Computed values

formula & space group & case & observed & functional & result \\
\hline
Si4TeS2 & Pmn21 & temperature: 300 & - & r2SCAN+rVV10 & lattice contribution to the c-axis thermal conductivity at 300 K from Boltzmann transport theory at the r2SCAN level 17.61 W m⁻¹ K⁻¹ \\
CaSb$_{2}$O$_{4}$ & C2/m, no. 12 & - & - & hybrid DFT (HSE06) & theoretical electronic band gap 3.7 eV \\
SiTeS & P2$_{1}$/c, no. 14 & - & - & r2SCAN+rVV10 & formation energy -0.4 eV per atom \\
monoclinic As2Se3 & P21/c & - & As2Se3 (phase not stated): smallest direct gap = 2.2 eV (single crystal, optical absorption and photoconduction) & hybrid DFT (HSE06) & theoretical min. direct gap 2.25 eV \\
IrPdIn$_{2}$ & P4/mmm, no. 123 & - & - & DFT (r2SCAN) & net magnetization 0.0 μ_B/atom \\
MoO(PO$_{4}$) & Cc, no. 9 & - & - & r2SCAN+U & MFP above which phonons contribute half of κ$_{L}$ at 300 K from the Boltzmann transport equation with r²SCAN+U 29.1 nm; Γ$_{4ph}$/Γ$_{total}$ of heat-carrying phonons at 300 K (r2SCAN+U, BTE) 18.5 % \\
Sr$_{2}$Ga$_{2}$O$_{5}$ & Pbca, no. 61 & - & - & DFT (r2SCAN) & phonon mean free path at 50% cumulative lattice thermal conductivity at 300 K (BTE, r2SCAN) 42.2 nm; isotopically pure average lattice thermal conductivity at 300 K (r2SCAN, BTE) 2.41 W m⁻¹ K⁻¹; four-phonon scattering fraction for heat-carrying modes at 300 K from the Boltzmann transport equation with r2SCAN 11.3 % \\
KYHf3CN4 & R-3m & - & - & DFT (r2SCAN) & bulk modulus K 158 GPa \\
Bi$_{2}$SnMg & I$\bar{4}$2d & - & - & DFT (r2SCAN) & net magnetization 0.0 μ_B/atom \\
Ta$_{5}$Au & P4/mmm, no. 123 & - & - & DFT (r2SCAN) & volume per atom 18 Å³/atom \\
K$_{2}$CdSn & Cmcm, no. 63 & temperature: 600, bands: hse06, carriers: electrons, doping: 19 & - & AMSET without the carriers' screening of phonons (r2SCAN's bands fitted to HSE06's, with spin-orbit coupling) & ratio of POP to total scattering rate for electrons in the pristine crystal at T = 600 K 90 %; 1/τ$_{POP}$ (electrons, pure crystal, 600 K) 131.9 per ps; σ (AMSET, n$_{e}$ = 10¹⁹ cm⁻³, T = 600 K) 37 S/cm; Seebeck coefficient calculated with AMSET at 600 K and an electron concentration of 10¹⁹ cm⁻³ -310 μV/K \\
ScTiN$_{2}$ & R-3m, no. 166 & - & - & DFT (r2SCAN) & RMS Fermi velocity v$_{F}$,rms 6.19 10⁵ m/s; Drude plasma frequency for E ∥ a 5.72 eV; unscreened plasma frequency along b 5.72 eV; c-axis plasma frequency 5.56 eV \\